Computed values

| Crystal | Case | Method | Remark | Energy change on moving the atom from the sixth atomic layer to a fourfold second-layer site, negative if favourable [eV] | E_seg(L6→L2, threefold), negative for favourable segregation [eV] | E_seg(6→4), negative = favourable [eV] |
|---|---|---|---|---|---|---|
| clean InAs(001)-β2(2×4) | neutral Ga atom on In's site, 2.96 nm² cell | r2SCAN+rVV10 | this method missed its lab check | 0.16 | 0.10 | -0.01 |